bare surface of noncrystalline InGaZnO₄, etch step CF4(g) → CF3 (on 1 O) + F (on 1 Ga and 1 Zn) (CF4 breaking its C-F bond), 1.16 nm² cell | r²SCAN+rVV10 (remark: not checked against measurements; one patch of a glass that a learned potential made) | adsorption energy of the pre-reaction complex (negative if exothermic) -0.44 eV | ΔE_rxn from isolated reactants to product -1.73 eV
uncovered Ru(0001) surface, reaction AlMe3 → AlMe2* + Me* (dissociative adsorption), 1.01 nm² cell | rev-vdW-DF2//r²SCAN+rVV10 (remark: not checked against measurements) | precursor-state adsorption energy before reaction (negative = bound) -1.81 eV | energy of reaction, from isolated reactants to product -2.21 eV
(110) face of silicon capped with hydrogen atoms, reaction GeH2(g) + H* → GeH3* (insertion in a surface bond) at a surface Si atom, 1.25 nm² cell | HSE06-D3(BJ)//r²SCAN+rVV10 (remark: not checked against measurements) | precursor-state adsorption energy before reaction (negative = bound) -0.96 eV | energy of reaction, from isolated reactants to product -2.24 eV
(101)-oriented α-cristobalite SiO₂ with 4.9 single surface silanol groups per square nanometer, etch step (*O)2GeF2 + H2O(g) → (*O)GeF2(OH) + *OH (H2O breaking the Ge-O back bond; once the site has reacted with 1 HF; Ge in place of the reacting Si atom), 1.63 nm² cell | HSE06-D3(BJ)//r²SCAN+rVV10 with a ωB97M-V cluster correction (remark: not checked against measurements) | adsorption energy of the pre-reaction complex (negative if exothermic) -0.47 eV | ΔE_rxn from isolated reactants to product -0.03 eV
hydroxylated α-Al₂O₃ substrate, (0001) face, bridging OH site density 15.3 nm⁻², reaction O-Hf(NEtMe)3* + H2O → O-Hf(NEtMe)2(OH)* + HNEtMe (co-reactant's ligand exchange; following O-H* + Hf(NEtMe)4 → O-Hf(NEtMe)3* + HNEtMe; the grafted Hf is bonded to one O and two OH of the surface), 1.37 nm² cell | HSE06-D3(BJ)//r²SCAN+rVV10 (remark: not checked against measurements) | precursor-state adsorption energy before reaction (negative = bound) -0.62 eV | energy of the separated products relative to the separated reactants -0.66 eV | E_rxn at the most stable site found (separated products vs. separated reactants) -0.76 eV | pre-desorption reaction energy, from separated reactants to adsorbed products -1.24 eV | product desorption energy 0.58 eV
clean Si(001)-2×1, reaction SiH4(g) → SiH3* + H* (dissociative adsorption) at neighbouring atoms of two dimers in one row (bare Ge and bare Ge), 2.36 nm² cell | rev-vdW-DF2//r²SCAN+rVV10 (remark: not checked against measurements) | precursor-state adsorption energy before reaction (negative = bound) -0.32 eV
β-phase Si₃N₄(0001) with mixed surface termination, 6.0 NH₂ plus 6.0 NH per nm², etch step (*N)2(*NH)SiF + HCOOH(g) → (*N)2SiF(OCHO)···*NH2 (HCOOH adding across the Si-N back bond (to *NH)), 1.50 nm² cell | RPBE//r²SCAN+rVV10 (remark: not checked against measurements) | adsorption energy of the unreacted molecule (negative = exothermic) -0.14 eV | reaction energy referenced to the separated reactants 1.28 eV | best-site reaction energy, ΔEr, with the separated reactants as the zero of energy 1.26 eV
otherwise H-covered 4H-SiC(000-1), reaction H(g) + F* → HF(g) (abstraction by a radical) at a surface C atom, a neighbouring C bears H, 0.98 nm² cell | HSE06-D3(BJ)//r²SCAN+rVV10 with a ωB97M-V cluster correction (remark: not checked against measurements) | energy of adsorption of the unreacted species (exothermic taken as negative) -0.01 eV | reaction energy with reactants and products at infinite separation -1.57 eV | pre-desorption reaction energy E_rxn (vs. separated reactants) -1.93 eV | gaseous product desorption energy 0.37 eV
uncovered Mo(110) surface, reaction H2O → OH* + H* (dissociative adsorption), 1.12 nm² cell | RPBE//r²SCAN+rVV10 (remark: not checked against measurements) | precursor-state adsorption energy before reaction (negative = bound) -0.29 eV | energy of reaction, from isolated reactants to product -1.43 eV
chlorinated (1̄11)-oriented slab of monoclinic HfO₂ with 9.2 × 10¹⁴ chlorine atoms per cm², ligand transfer Cl* + Hacac → acac* + HCl, which hands acac to a top Hf atom (originally bonded to 4 O and 3 Cl), 1.31 nm² cell | ωB97M-V//r²SCAN+rVV10 (remark: not checked against measurements; includes the strain of a crowded layer) | adsorption energy of the unreacted molecule (negative = exothermic) -0.63 eV
monoclinic ZrO₂(001) ALD starting surface with 7.5 bridging hydroxyls (OH) per nm², reaction O-H* + HfCl4 → O-HfCl3* + HCl (first ligand exchange), 1.07 nm² cell | rev-vdW-DF2//r²SCAN+rVV10 (remark: not checked against measurements) | precursor-state adsorption energy before reaction (negative = bound) -2.29 eV | energy of the separated products relative to the separated reactants -1.27 eV | E_rxn at the most stable site found (separated products vs. separated reactants) -1.76 eV | pre-desorption reaction energy, from separated reactants to adsorbed products -1.71 eV | product desorption energy 0.44 eV
amorphous AlOF, ligand transfer F* + SiHCl(CH3)2 → Cl* + SiHF(CH3)2, which hands Cl to a top Al atom (originally bonded to 4 F and 2 O), 1.39 nm² cell | HSE06-D3(BJ)//r²SCAN+rVV10 (remark: not checked against measurements; one site of one small amorphous model; the starting site has a lower form) | adsorption energy of the unreacted molecule (negative = exothermic) -0.86 eV | ΔE (separated reactants → separated products) -0.11 eV | energy of the adsorbed product state with respect to the separated reactants -1.27 eV | E_des of the gaseous product 1.16 eV
bare GaN(112̄0), reaction GaCl3(g) → GaCl2* + Cl* (dissociative adsorption; GaCl2 goes to the Ga atom and Cl to the N atom) at two bonded surface atoms (bare Ga and bare N), 1.14 nm² cell | r²SCAN+rVV10 (remark: not checked against measurements) | precursor-state adsorption energy before reaction (negative = bound) -3.21 eV | E(product, best site found) − E(separated reactants) -1.33 eV
bare AlN(10-10), etch step CH3F(g) → CH3 (on 1 N) + F (on 1 Al) (CH3F breaking its C-F bond), 0.93 nm² cell | HSE06-D3(BJ)//r²SCAN+rVV10 (remark: not checked against measurements) | adsorption energy of the pre-reaction complex (negative if exothermic) -0.89 eV | ΔE_rxn from isolated reactants to product -3.74 eV
hydroxylated anatase TiO₂(001) with 4.7×10¹⁴ cm⁻² terminal OH groups, reaction OH* + aniline → NHPh* + H2O (surface group's replacement), 1.28 nm² cell | rev-vdW-DF2//r²SCAN+rVV10 (remark: not checked against measurements) | precursor-state adsorption energy before reaction (negative = bound) -0.88 eV | energy of the separated products relative to the separated reactants 0.47 eV | pre-desorption reaction energy, from separated reactants to adsorbed products 0.18 eV | product desorption energy 0.29 eV
bare Ge(100), with buckled dimers (p(2×2)), etch step CH3Cl(g) → CH3 (on 1 Ge) + Cl (on 1 Ge) (CH3Cl breaking its C-Cl bond), 1.28 nm² cell | r²SCAN+rVV10 (remark: not checked against measurements) | adsorption energy of the unreacted molecule (negative = exothermic) -0.56 eV | reaction energy referenced to the separated reactants -2.38 eV